Simulation summary

According to PET-OMat-S (machine-learned potential), BaIrRhSi2 (No. 119) has a c44 of 44.92 GPa, a Poisson's ratio (Hill) of 0.217, a polycrystalline P-wave velocity of 4.126 km/s, a v_t (polycrystal) of 2.480 km/s and a Debye temperature derived from elastic moduli of 296.1 K.

At the PBE0-1/3 level, As3Co4PS3Se (No. 146) shows a c44 of 143.4 GPa, a highest Γ-point phonon frequency of the simulation cell of 441.1 1/cm, a Co4P4SeS3–Co4As4SeS3 mixing energy (R3 endmembers as reference) of -1.106 meV/atom, a Poisson's ratio (Hill) of 0.148, a polycrystalline P-wave velocity of 6.954 km/s and a v_t (polycrystal) of 4.469 km/s.

According to MACE-MPA-0 (machine-learned potential), BeCdSSe (No. 156) has a c44 of 24.53 GPa, a Poisson's ratio (Hill) of 0.325, a polycrystalline P-wave velocity of 4.431 km/s, a v_t (polycrystal) of 2.255 km/s and a Debye temperature derived from elastic moduli of 270.7 K.

According to PET-OMat-S (machine-learned potential), LiCuSc2Se4 (I-42m) has a c44 of 12.44 GPa, a Poisson's ratio (Hill) of 0.392, a polycrystalline P-wave velocity of 3.854 km/s, a v_t (polycrystal) of 1.625 km/s and a Debye temperature derived from elastic moduli of 185.6 K.

At the PET-OMat-S (machine-learned potential) level, Al2Ni3Ti (No. 123) shows a c44 of 92.70 GPa and a Poisson's ratio (Hill) of 0.375.

According to PET-MAD-S 1.6 (machine-learned potential), Au2GaY3 (No. 123) has a c44 of 32.12 GPa, a Poisson's ratio (Hill) of 0.324, a polycrystalline P-wave velocity of 3.579 km/s, a v_t (polycrystal) of 1.825 km/s and a Debye temperature derived from elastic moduli of 213.9 K.

According to GGA-PBEsol, Al3B2InP6 (No. 156) has a c44 of 37.64 GPa, a Poisson's ratio (Hill) of 0.288, a Vickers hardness H_V from an empirical formula of 6.879 GPa, a polycrystalline P-wave velocity of 7.033 km/s, a v_t (polycrystal) of 3.838 km/s and a Debye temperature derived from elastic moduli of 485.9 K.

According to PET-OMat-S (machine-learned potential), HfMoRhTa (No. 99) has a c44 of 61.81 GPa, a Poisson's ratio (Hill) of 0.337, a polycrystalline P-wave velocity of 4.653 km/s, a v_t (polycrystal) of 2.308 km/s and a Debye temperature derived from elastic moduli of 299.1 K.